{"compound": "Y₈SiAs₄S₃", "space_group": "R3̄m", "system": "Bi replacing As (Bi_As) (site 1 of 2), 1 in 8", "method": "HSE", "energy of substitution [eV]": 1.86}
{"compound": "BaTiV₂O₈", "space_group": "C2/m", "system": "P replacing O (P_O) (site 1 of 3), 1 in 32", "method": "GGA-PBEsol", "remark": "doubtful: the moment doesn't fit the electron count, so bands are partly filled on this k-mesh", "total magnetic moment per cell [Bohr magnetons]": 0.778, "highest spin magnetic moment among all atomic sites [Bohr magnetons]": 0.131}
{"compound": "Pb₂CdSnTe₄", "space_group": "P4mm", "system": "(110) face, 12.6 Å film", "method": "r²SCAN", "ionization potential (IP) [eV]": 4.34}
{"compound": "TiTa₃V₈", "space_group": "P3m1", "system": "neutral Ta vacancy (Vac_Ta) (next to 1 Ta, 3 Ti and 12 V), 36-atom cell, from the pure elements", "method": "r²SCAN", "formation energy E_f [eV]": 5.53}
{"compound": "Ba₂GaSe", "space_group": "Cmcm", "system": "(001) face, 9.0 Å film", "method": "SG4", "WF [eV]": 2.07}
{"compound": "ordered BiSbAs₀.₅P₁.₅", "space_group": "Cm", "method": "MACE-MPA-0 (machine-learned potential)", "Hill-averaged shear modulus GH [GPa]": 14.76, "Young's modulus E in the Hill approximation [GPa]": 39.04, "frequency of the highest optical mode at Γ in the computed cell [cm-1]": 225.8, "formation energy referenced to the Pm phases of BiSbAs₂ and BiSbP₂ [meV per atom]": 0.593, "ν_VRH": 0.322, "longitudinal wave speed cL in a polycrystal [km s⁻¹]": 2.930}
{"compound": "In3Al3P4As2", "space_group": "P3m1", "system": "S substituting for P (site 4 of 4), 1 in 12", "method": "PET-OMat-S (machine-learned potential)", "energy of substitution [eV]": -0.27}
{"compound": "Ti3Mo", "space_group": "Fm-3m", "method": "r²SCAN", "remark": "doubtful", "formation energy from the elements [eV atom⁻¹]": -0.02}
{"compound": "Hf2Pd2Au", "space_group": "Cmcm", "method": "GGA-PBEsol", "density of states N(E) averaged over approximately EF ± 0.2 eV [states/eV per atom]": 0.560, "Hill-averaged shear modulus GH [GPa]": 58.09, "Young's modulus E in the Hill approximation [GPa]": 156.2, "ν_VRH": 0.344, "longitudinal wave speed cL in a polycrystal [km s⁻¹]": 4.103, "polycrystalline transverse sound velocity [km s⁻¹]": 1.999}
{"compound": "Bi₂O₂S", "space_group": "Pnnm", "system": "(001) face, 9.5 Å film", "method": "LDA", "electron affinity [eV]": 4.54}
{"compound": "RbAu₂PSe₄", "space_group": "I222", "method": "LDA", "remark": "doubtful: it includes the strain energy of another functional's geometry", "formation energy from the elements [eV atom⁻¹]": -0.26}
{"compound": "La₆PtSe₃S₂", "space_group": "P1̄", "method": "MS-PBEl", "density of states N(E) averaged over approximately EF ± 0.4 eV [states/eV per atom]": 0.583}
{"compound": "Fr₂TeS₂", "space_group": "Cmc2₁", "method": "GGA-PBEsol", "remark": "doubtful", "static dielectric constant κ": 10.4}
{"compound": "BaBe₂ZnB₂O₆F₂", "space_group": "P3̄", "system": "neutral B on the Be site (B_Be), 42-atom cell, from the pure elements", "method": "GGA-PBEsol", "formation energy E_f [eV]": 4.21}
{"compound": "Ge8S3Se4Te", "space_group": "Pm", "system": "Al substituting for Ge (site 5 of 8), 1 in 16", "method": "r2SCAN+rVV10", "cell parameter a [Å]": 9.205, "lattice parameter b [Å]": 3.746, "lattice parameter c [Å]": 10.70, "average of the 3 shortest interatomic distances from the doping site [Å]": 2.368, "per-atom volume change ΔV/V0 [%]": -1.402}
{"compound": "Y₂ZrZn₃", "space_group": "P3̄m1", "method": "LDA", "density of states N(E) averaged over approximately EF ± 0.2 eV [states/eV per atom]": 1.073}
{"compound": "Ba₂Ag₃HgGa₆", "space_group": "P6̄m2", "method": "r²SCAN", "remark": "doubtful", "formation energy referenced to the P6/mmm phases of BaAg₂Ga₃ and BaHg₂Ga₃ [meV per atom]": -2.121}
{"compound": "LaAgCdP₂", "space_group": "P3m1", "system": "Co replacing Ag (Co_Ag), 1 in 9", "method": "GGA-PBEsol", "energy of substitution [eV]": 0.66}
{"compound": "La₆SbAs₅", "space_group": "C2/m", "method": "GGA-PBEsol", "volume per atom [Å³/atom]": 29.3}
{"compound": "SrSnO₃", "space_group": "Imma", "system": "Ca replacing Sr (Ca_Sr), 1 in 6", "method": "GGA-PBEsol", "energy of substitution [eV]": 0.06}
{"compound": "ordered Mg₀.₂₅Zn₀.₇₅Se", "space_group": "P4̄3m", "system": "neutral Zn vacancy (V_Zn), 32-atom cell", "method": "GGA-PBEsol", "remark": "doubtful: the moment doesn't fit the electron count, so bands are partly filled on this k-mesh", "total magnetic moment per cell [Bohr magnetons]": 0.889, "highest spin magnetic moment among all atomic sites [Bohr magnetons]": 0.100}
{"compound": "Zr2PdAu", "space_group": "P4/mmm", "system": "Cu substituting for Au, 1 in 8", "method": "r²SCAN", "energy of substitution [eV]": 0.97}
{"compound": "BaLaAgS₃", "space_group": "Cmcm", "system": "Se replacing S (Se_S) (5-fold site), 1 in 18", "method": "SOGGA", "remark": "doubtful: it includes the strain energy of another functional's geometry", "energy of substitution [eV]": 0.20}
{"compound": "Cd₂HgO₃", "space_group": "Imm2", "system": "(010) face, 5.4 Å film", "method": "r²SCAN", "mean NN distance [Å]": 2.123, "slab thickness d between the centres of the outermost atoms [Å]": 3.738}